DFT results

r2SCAN predicts that trigonal AlGeO₃ in P-31m, no. 162 has a volumetric mass density of 4.21 g/cm^3, an energy above the convex hull of competing phases of 19 meV atom⁻¹ and a cohesive energy per atom of 5.66 eV/atom.
r2SCAN predicts that tetragonal Mg₃ZnSe₄ in I-42m, no. 121 has a donor level depth E_C − E_D (hydrogenic model) of 56.0 meV, a donor Bohr radius of 17.6 Å and an ε_static (point-charge screening) of 7.3.
r2SCAN gives a (001)-oriented monoclinic Ba₄Pd surface in P2/m, no. 10 a workfunction of 2.32 eV.
r2SCAN gives orthorhombic Mn₅Co₆Al in Cmmm, no. 65 an average volume per atom of 11.4 Å3/atom.
r²SCAN+rVV10 predicts that rhombohedral CuGeSbTe in R3m, no. 160 has a total magnetic moment per atom of 0.00 μ_B/atom.
r2SCAN predicts that hexagonal Sc₂SbTe in P6₃/mmc, no. 194 has a bulk modulus of 69 GPa.
HSE06 predicts that tetragonal BeCdSi₂Sb₄ in I-4, no. 82 has a theoretical min. direct gap of 1.24 eV, a theoretical band gap with SOC of 0.80 eV, a volumetric mass density of 5.07 g/cm^3 and an energy above the convex hull of competing phases of 83 meV atom⁻¹.
r2SCAN gives orthorhombic ScCu₅Ga₇ in Imm2, no. 44 an average volume per atom of 14.3 Å3/atom.